Simulation summary

Al1 Ga1 N4 Sc2 (P1̄), P1̄-ordered, unlike-pair fraction 60% / r2SCAN+rVV10 (remark: doubtful: it includes the strain energy of another functional's geometry) / formation energy per atom: -1.51 eV atom⁻¹
MoReTe4 (C2/m), +1.2% uniaxial strain along [010] / rev-vdW-DF2 / unit cell dimension a: 29.15 Å / b: 3.459 Å / cell length c: 6.172 Å / density ρ: 8.623 g/cm³ / average nearest-neighbor distance ⟨dNN⟩: 2.703 Å / d_min(Re–first shell): 2.663 Å
Co3 Mn1 (Pm3̄m) / DFT (PBEsol) (remark: not the ground state; doubtful) / atomic volume: 9.9 Å^3/atom
Ga4Se3S (P3m1) / PBE+D3(BJ) / frequency of the lowest Γ-point optical mode (negative values denote imaginary frequencies): 24.55 cm-1
Ga1 In3 Se2 Te2 (P3m1), -2.4% biaxial strain parallel to (0001) / PBE+D3 / computed minimum direct band gap: 0.205 eV
ZnHgS2 (P-4m2) / DFT (PBE) / atomic volume: 23.6 Å^3/atom
HfZrSe4 (P-3m1), +3.6% shear strain between [1-100] and [11-20] / optB88-vdW / computed band gap Eg: 0.25 eV
α-PbO2-type tin(IV) oxide (Pbcn), uniaxial [100] strain of -0.75% / DFT (PBEsol) (remark: doubtful) / relative permittivity εr (electronic contribution, averaged over directions): 4.823 / n∞ (orientational average): 2.196; vs expt.: unstrained SnO2 (rutile, P42/mnm): electronic permittivity 3.92 (low temperature); unstrained SnO2 (tetragonal, P42/mnm): refractive index 1.997 (293 K)
Si1 Sn1 (Fm3̄m), +1.5% biaxial strain in (001), no Poisson relaxation / DFT (PBE) / average nearest-neighbor distance ⟨dNN⟩: 2.827 Å / d_min(Si–first shell): 2.827 Å / distance from silicon to the furthest atom in its first coordination sphere: 2.869 Å
AlB2N3 (Cm) / rev-vdW-DF2 / atomic volume: 8.7 Å^3/atom
BeB12C2 (R-3m) / DFT (PBE) / computed band gap Eg: 0.00 eV
Ge1 Si1 Zr1 (F222) / MS2 (remark: doubtful: it includes the strain energy of another functional's geometry) / formation energy per atom: -0.55 eV atom⁻¹